{"compound": "amorphous Ga-Zn-O with Ga:Zn = 1:2", "system": "Zn atom (bonded to 4 O; to 3 O without the defect; 2.74 Å from the defect) at interstitial H (charge -1; as a hydroxyl; nearest metals Ga at 2.4 Å, Zn at 2.5 Å, Zn at 2.5 Å, Zn at 2.7 Å and Zn at 2.7 Å)", "method": "r²SCAN", "remark": "not checked against measurements; a learned potential made the glass; metals trap two of the electrons, and in HSE06 such forms are almost never as stable as charge +1; includes a lasting rearrangement of the glass; without the cell's charged background, about 0.2 eV higher per unit of positive charge; with the core hole its sign may differ", "initial-state ΔBE(Zn 1s) vs. the Zn mean in the defect-free film [eV]": 0.53, "initial-state Zn 1s core-level shift (CLS) from the same atom's binding energy in the pristine structure [eV]": -0.29}
{"compound": "amorphous In-Zn-O with In:Zn = 2:1", "system": "Zn atom (bonded to 4 O; 3.51 Å from the defect) at an O vacancy holding one H (charge -1; as H on metal; the missing O was bonded to 2 In and 2 Zn; nearest metals Zn at 1.8 Å, In at 1.8 Å, Zn at 2.3 Å, In at 2.3 Å and Zn at 3.3 Å)", "method": "r²SCAN", "remark": "not checked against measurements; a learned potential made the glass; the structure isn't a minimum in HSE06; it may ionize in a larger cell; metals trap two of the electrons, and in HSE06 such forms are almost never as stable as charge +1; without the cell's charged background, about 0.2 eV higher per unit of positive charge; with the core hole its sign may differ", "initial-state ΔBE(Zn 1s) vs. the Zn mean in the defect-free film [eV]": 0.19, "initial-state Zn 1s core-level shift (CLS) from the same atom's binding energy in the pristine structure [eV]": 0.28}
{"compound": "amorphous Ga-Zn-O with Ga:Zn = 1:1", "system": "Zn atom (bonded to 4 O; 3.85 Å from the defect) at interstitial H (charge -1; as a hydroxyl; nearest metals Zn at 2.4 Å, Ga at 2.4 Å, Zn at 2.4 Å, Zn at 2.6 Å and Ga at 3.2 Å)", "method": "r²SCAN", "remark": "not checked against measurements; a learned potential made the glass; metals trap two of the electrons; includes a lasting rearrangement of the glass; without the cell's charged background, about 0.2 eV higher per unit of positive charge; with the core hole its sign may differ", "initial-state ΔBE(Zn 1s) vs. the Zn mean in the defect-free film [eV]": -0.05, "initial-state Zn 1s core-level shift (CLS) from the same atom's binding energy in the pristine structure [eV]": 0.18}
{"compound": "amorphous In-Ga-Zn oxide (In:Ga:Zn = 2:1:3)", "system": "Zn atom (bonded to 4 O; 2.49 Å from the defect) at interstitial H (charge -1; as H on metal; nearest metals Zn at 1.7 Å, Zn at 1.9 Å, Zn at 2.5 Å, Zn at 2.8 Å and Zn at 3.1 Å)", "method": "r²SCAN", "remark": "not checked against measurements; a learned potential made the glass; usually not the lowest form at this charge; includes a lasting rearrangement of the glass; without the cell's charged background, about 0.2 eV higher per unit of positive charge; with the core hole its sign may differ", "initial-state ΔBE(Zn 1s) vs. the Zn mean in the defect-free film [eV]": -0.27, "initial-state Zn 1s core-level shift (CLS) from the same atom's binding energy in the pristine structure [eV]": -0.15}
{"compound": "amorphous In-Zn-O with In:Zn = 1:5", "system": "Zn atom (bonded to 4 O; 3.31 Å from the defect) at an O vacancy holding one H (charge -1; as H on metal; the missing O was bonded to 1 In and 3 Zn; nearest metals Zn at 1.7 Å, Zn at 1.9 Å, In at 2.1 Å, Zn at 2.6 Å and Zn at 2.9 Å)", "method": "r²SCAN", "remark": "not checked against measurements; a learned potential made the glass; it may ionize in a larger cell; metals trap two of the electrons, and in HSE06 such forms are almost never as stable as charge +1; without the cell's charged background, about 0.2 eV higher per unit of positive charge; with the core hole its sign may differ", "initial-state ΔBE(Zn 1s) vs. the Zn mean in the defect-free film [eV]": -0.05, "initial-state Zn 1s core-level shift (CLS) from the same atom's binding energy in the pristine structure [eV]": 0.24}
{"compound": "amorphous Ga-Zn-O with Ga:Zn = 2:1", "system": "Zn atom (bonded to 4 O; 2.80 Å from the defect) at an O vacancy (charge +2; the missing O was bonded to 2 Ga and 2 Zn; nearest metals Ga at 2.2 Å, Zn at 2.4 Å, Ga at 2.4 Å, Zn at 2.7 Å and Zn at 2.8 Å)", "method": "r²SCAN", "remark": "not checked against measurements; a learned potential made the glass; without the cell's charged background, about 0.2 eV higher per unit of positive charge; with the core hole its sign may differ", "initial-state ΔBE(Zn 1s) vs. the Zn mean in the defect-free film [eV]": -0.18, "initial-state Zn 1s core-level shift (CLS) from the same atom's binding energy in the pristine structure [eV]": -0.12}
{"compound": "amorphous Ga-Zn-O with Ga:Zn = 1:5", "system": "Zn atom (neighbours O at 1.93, 1.95 and 1.97 Å; H at 1.69 Å; nearest metal Zn at 2.63 Å; 1.69 Å from the defect) at interstitial H (charge -1; as H on metal; nearest metals Zn at 1.7 Å, Zn at 2.0 Å, Zn at 2.4 Å, Zn at 2.5 Å and Zn at 2.9 Å)", "method": "r²SCAN", "remark": "not checked against measurements; a learned potential made the glass; usually not the lowest form at this charge; without the cell's charged background, about 0.2 eV higher per unit of positive charge; with the core hole its sign may differ", "initial-state ΔBE(Zn 1s) vs. the Zn mean in the defect-free film [eV]": 0.14, "initial-state Zn 1s core-level shift (CLS) from the same atom's binding energy in the pristine structure [eV]": -0.15}